{"compound": "(101) surface of α-cristobalite SiO₂ with a single-silanol density of 4.9 nm⁻²", "system": "surface O atom (bonded to H and Si, and to Al of the adsorbate; donating an H bond to Cl; 0.3 Å above the adsorbate-free surface's top heavy atom) beside intact adsorbed [AlMe2Cl]2, adsorption density 0.61 nm⁻²", "method": "HSE06 ΔSCF on r2SCAN+rVV10 geometries", "remark": "its lab check passed, but had no case like this; partly dissociated, with a bond stretched by over 18%", "binding energy E_b of the oxygen 1s level with respect to the vacuum level of the surface without adsorbates (calibrated to one measured line) [eV]": 539.35, "O 1s binding energy shift relative to the substrate peak [eV]": 1.39}
{"compound": "monoclinic ZrO₂(1̄11) hydroxylated to 4.5 bridged OH groups/nm²", "system": "surface O atom (bonded to 3 Zr, and to Zr of the adsorbate; 0.9 Å below the adsorbate-free surface's top heavy atom) beside the adsorbed product of the step O-H* + O-Zr(C5H5)(NMe2)2* → (O)2Zr(C5H5)(NMe2)* + HNMe2 (earlier: ZrCp(NMe2)3 binds at O-H and loses NMe2 as HNMe2), adsorption density 0.75 nm⁻²", "method": "PBEsol ΔSCF on r2SCAN+rVV10 geometries", "remark": "its lab check passed, but had no case like this; the product may have lower forms", "binding energy E_b of the oxygen 1s level with respect to the vacuum level of the surface without adsorbates (calibrated to one measured line) [eV]": 534.54, "O 1s binding energy shift relative to the substrate peak [eV]": -0.29}